Simulation summary

Sr [Im-3m], (001) facet, slab thickness = 11.7 Å / DFT (r2SCAN) / workfunction: 2.53 eV [observed: Sr (Fm-3m): work function = 2.76 eV]
PdNiGe2 [Pmn21] / MS2 / density of states N(E) averaged over approximately EF ± 0.2 eV: 0.316 states/eV per atom
wurtzite Si0.5Ge0.5 [P63mc] / DFT (r2SCAN) / calculated minimum direct band gap: 0.662 eV
ordered Hf0.5Ti0.5O2 [I41/a] / r2SCANh / calculated band gap: 4.52 eV [observed: Hf0.5Ti0.5O2 (orthorhombic, Pbcn): optical gap = 3.42 eV (film, as deposited, indirect allowed transition, XPS Hf:Ti 0.48:0.52, optical absorption)]
InGaSTe [Pmn21], (100) facet, slab thickness = 8.2 Å / HSE06@PBE / ionization energy: 5.73 eV
ordered InP0.6Sb0.4 [I-4m2] / DFT (r2SCAN) (remark: doubtful: the gap is so narrow that the bands may be inverted) / hole effective mass mh* harmonically averaged over directions: 0.071 m0
GaBi, (110) film, about 9 Å thick, with As for the outermost Bi / DFT (PBEsol) / average distance from each atom to its closest neighbor: 2.556 Å / vertical distance between the top and bottom atoms: 6.558 Å / separation between a replacement atom and the closest atom in the rest of the thin film: 2.458 Å
In5N2P3 [Imm2], (100) facet, slab thickness = 3.9 Å / DFT (PBEsol) / average distance from each atom to its closest neighbor: 2.239 Å / film thickness (nucleus to nucleus): 3.382 Å / min. internuclear distance: 2.065 Å
RuPt [P-6m2], (11-20) facet, slab thickness = 9.6 Å / DFT (PBEsol) / workfunction: 5.01 eV
Ag2CoSn [F-43m], (110) facet, slab thickness = 4.5 Å / DFT (PBEsol) / workfunction: 4.37 eV
InBP2 [R3m], (11-20) surface, 7.4 Å film / WC / surface formation energy: 0.27 J m⁻²
InAlAsSb [Pmn21] / r2SCAN+D3(BJ) / calculated band gap: 0.67 eV
LaY3Al4O12 [Im-3m] / DFT (LDA) (remark: doubtful: it includes the strain energy of another functional's geometry) / formation energy from the elements: -3.59 eV atom⁻¹
zinc-blende AlP [F-43m], (110) facet, slab thickness = 3.9 Å / HSE06@PBE / electron affinity (EA): 3.49 eV
chalcopyrite AgInS2 / DFT (r2SCAN) / calculated width of the largest electronic gap close to EF: 0.809 eV / calculated energy gap between occupied and unoccupied states: 0.809 eV [observed: band gap = 1.91 eV (chalcopyrite, 300 K, direct, photoconductivity)]
ordered Hg0.4Zn0.6S, (11-20) thin film, approximately 8 Å thick, indexed in the ordered unit cell, with Te on the outermost S sites / DFT (LDA) / ionization energy: 5.59 eV
InGaAl2O6 [Pm] / MACE-MPA-0 (machine-learned potential) / volume per atom: 11.1 A^3/atom
ordered In0.5Al0.5N [Pna21], (100) facet, slab thickness = 8.6 Å / PET-OMAD-S (machine-learned potential) / surface formation energy: 1.71 J m⁻²
In3GaSe3S [P3m1], phosphorus incorporated on the sulfur sublattice, site fraction 1/4 / PBE+D3(BJ) (remark: doubtful: the moment doesn't fit the electron count, so bands are partly filled on this k-mesh) / net magnetic moment of the simulation cell (spin only): 0.556 μB / highest spin moment of any atom: 0.061 μB
In3Ga2P3As2 [R3m], (11-20) facet, slab thickness = 6.1 Å / PBE+D3 / calculated minimum direct band gap: 0.713 eV
Ti3Se2O4 [C2], neutral vacancy on the oxygen sublattice (site 2 of 3), 27-atom host supercell, chemical potentials taken from the elemental phases / DFT (PBE) / formation energy: 5.89 eV
epsilon-TaN [P-62m], (10-10) facet, slab thickness = 12.0 Å / DFT (PBE) (remark: doubtful: it includes the strain energy of another functional's geometry) / surface formation energy: 2.88 J m⁻²
ZnN2O6 [Pa-3], Au substituting for Zn, 1 in 4 / DFT (PBEsol) / net magnetic moment of the simulation cell (spin only): 1 μB / highest spin moment of any atom: 0.511 μB
rock-salt ScN, (001) facet, slab thickness = 4.5 Å / DFT (PBE) / average distance from each atom to its closest neighbor: 2.136 Å / film thickness (nucleus to nucleus): 2.140 Å / min. internuclear distance: 2.136 Å